DFT results

- MoWSe3Te, two-dimensional crystal, +1.5% uniaxial strain along a shortest lattice vector: GGA-PBE (remark: doubtful) electron affinity 4.0 eV
- NbTaY2O8 (space group P2), at 8 GPa: GGA-PBEsol hole mass (harmonic mean over directions) 1.785 m_e
- LiCoF4 (space group P21/c), -2% uniaxial strain along [010]: GGA-PBE longest distance from F to its first shell of neighbours 2.035 Å, mean transverse strain 0.658 %
- Zr3HfSe8 (space group P1): HSE theoretical band gap 0.9 eV